[PET-OMat-S (machine-learned potential)] Nb4ReMo in Cmmm: V/N = 17 Å3/atom